Calculated properties

ZnO, (N_O + Ag_Zn) complex, charge 0, spin 1, about C1 symmetry, nucleus: Zn with 3 O at 1.95 Å and 1 N at 2.08 Å, 2.08 Å from the atom with the most spin
functional: r²SCAN on HSE06 geometries
remark: the ground state is unsure
CQ(⁶⁷Zn): 21.7 MHz
spin-up minus spin-down electron count in the atom's Voronoi cell: 0.054 electrons

GaN, (Zn_Ga + Cd_Ga) complex, charge 0, spin 1, about C1 symmetry, nucleus: Zn with 4 N at 2.00 to 2.02 Å, part of the defect, 2.02 Å from the atom with the most spin
functional: PBEsol on HSE06 geometries
CQ(⁶⁷Zn): 16.1 MHz
spin-up minus spin-down electron count in the atom's Voronoi cell: 0.050 electrons